Computed values

Q: What does r²SCAN give for tetragonal MoPr₂O₆ [I4₁/acd, no. 142] (remark: 4f levels left out)?
A: The E above hull is 0.0 meV/atom and the D_calc is 5.97 g/cm^3.